DFT results

harmonic transition-state theory on optB88-vdW//rev-vdW-DF2 run on reaction Ta(cyclo[CCHCHCHCH])(Cp)* → Ta(Cp)* + cyclo[CCHCHCHCH]* on Si-terminated TaSi2(10-12) (remark: the same calculation in rev-vdW-DF2 missed its lab check on barriers) finished: log10 of the forward rate constant in s⁻¹ (200 °C) = 4.7, log10 of the forward rate constant in s⁻¹ (300 °C) = 6.2, log10 of the forward rate constant in s⁻¹ (400 °C) = 7.3, log10 of the backward rate constant in s⁻¹ (300 °C, per site at unit coverages) = 2.1
r²SCAN run on ZnO, Sc_Zn center, charge state +1 finished: displacement of Sc from the lattice site = 0.05 Å
RPBE//r2SCAN+rVV10 run on crystalline MgF₂ (P42/mnm), etch reaction MgF2(s) + CO(g) → MgF2(CO)(g) (remark: only r2SCAN+rVV10 has a lab check's verdict) finished: overall reaction energy per atom removed = 2.70 eV
PBEsol run on 3-atom silver cluster supported on hydroxylated α-Al₂O₃(0001) bearing 15.3 bridging OH per square nanometre, most stable configuration found, no reaction with the surface (remark: the same calculation in r2SCAN+rVV10 missed its lab check) finished: binding energy per atom against isolated adatoms (positive if bound) = 0.95 eV, energy to detach one atom as an isolated adatom = 0.94 eV, energy per atom relative to the bulk metal = 1.68 eV, binding energy per atom against free atoms (positive if bound) = 1.40 eV
PBE0-D3(BJ) on r2SCAN+rVV10 geometries run on amorphous Ta2O5, one Ar atom, at one cell's lowest site, centred 2.59 Å from the nearest atom of the undisturbed glass, closest contact Ar to O 2.76 Å (remark: not checked against measurements; a learned potential made the glass) finished: solution energy (from the free gas, negative if bound) = 0.31 eV
DLPNO-CCSD(T)/CBS//B3LYP-D4 plus ωB97M-V/SMD solvation with no outer waters run on substitution of C₂H₂O₄ for H₂O in aqueous [TiO(H₂O)₅]²⁺ to form [TiO(C₂H₂O₄)(H₂O)₄]²⁺, ligand, in any protonation state: oxalate (remark: not checked against measurements, and ωB97M-V/SMD's mean absolute error on binding constants is 8.1 log units) finished: log10 of the equilibrium constant at 25 °C = -5.6
r²SCAN run on amorphous In-Ga-Zn oxide (In:Ga:Zn = 4:1:1), O atom (bonded to 2 In and 1 Ga; 3.44 Å from the defect) at an O vacancy holding one H (charge -1; as H on metal; the missing O was bonded to 1 In and 2 Ga; nearest metals Zn at 1.7 Å, In at 1.8 Å, In at 2.3 Å, In at 2.4 Å and Ga at 3.5 Å) (remark: such values missed their lab check; a learned potential made the glass; metals trap two of the electrons, and in HSE06 such forms are almost never as stable as charge +1) finished: quadrupole coupling C_Q of ¹⁷O = 5.41 MHz, field-gradient asymmetry η = 0.16
ωB97X-D3(BJ) run on gaseous P4, name: tetraphosphorus finished: harmonic wavenumber (mode 1 of 6 in ascending order) = 410 cm-1, harmonic wavenumber (mode 2 of 6 in ascending order) = 410 cm-1, harmonic wavenumber (mode 3 of 6 in ascending order) = 518 cm-1, harmonic wavenumber (mode 4 of 6 in ascending order) = 518 cm-1, harmonic wavenumber (mode 5 of 6 in ascending order) = 518 cm-1, harmonic wavenumber (mode 6 of 6 in ascending order) = 678 cm-1